First-principles data

We ran r2SCAN-L on AuAgRh2Hf8 (I4/mmm) (-3% (110) biaxial strain, out-of-plane dimension fixed) and found that its density of states within about 0.4 eV of the Fermi level is 0.566 states/eV per atom, its energy relative to the unstrained cell is 39.33 meV/atom and its mean in-plane stress, positive in tension is -10.82 GPa.
We ran vdW-DF-cx on Ti2SeO (P-62m) and found that its density of states within about 0.4 eV of the Fermi level is 0.312 states/eV per atom.
We ran r²SCAN on Pd3Mn (R-3m) and found that its density of states within about 0.4 eV of the Fermi level is 0.747 states/eV per atom, its spin polarisation near the Fermi level is -21.44 % and its largest spin moment on one atom is 4.254 μB. In the lab, Pd3Mn (tetragonal, I4/mmm) shows an ordered moment of 4.1 μB (for Mn, 77 K).
When TiIrRhSn (I-4m2) is calculated with MS0, the density of states within about 0.4 eV of the Fermi level is 0.309 states/eV per atom and the energy of mixing from TiRh2Sn and TiIr2Sn in the I4/mmm structure is -12.27 meV/atom.